DFT results

Task: estimate the LAK on r2SCAN geometries result for an H atom (neighbours Zn at 1.65 Å (which has 3 O), Ga at 1.70 Å (4 O); nearest O at 2.43 and 2.44 Å) at an O vacancy holding one H (charge 0; as H on metal; the missing O was bonded to 1 In, 1 Ga and 1 Zn; nearest metals Zn at 1.4 Å, Ga at 2.0 Å, In at 3.0 Å, In at 3.2 Å and Ga at 3.3 Å) in melt-quenched amorphous InGaZnO$_{4}$ (quench rate 270 K/ps) (remark: a learned potential made the glass; it may ionize in a larger cell; this form is never the stable one in HSE06).
Answer: site-projected s spin magnetisation (PAW sphere) 0.003 electrons